| Compound | Symmetry | Theory | Result |
|---|---|---|---|
| tetragonal ScNaZr2O6 | I-42m | PBEsol | mass per unit volume 4.617 g cm⁻³; nearest-neighbor distance averaged over all atoms 2.146 Å; lattice parameter along the a axis 5.495 Å; c-axis lattice parameter 8.251 Å; ⟨d⟩ from the Na site to its 20 NNs 3.095 Å |
| SrAl2ZrO6 | P4/mmm | PBE | mass per unit volume 5.304 g cm⁻³; nearest-neighbor distance averaged over all atoms 1.997 Å; lattice parameter along the a axis 3.716 Å; c-axis lattice parameter 7.453 Å; ⟨d⟩ from the Sr site to its 12 NNs 2.746 Å |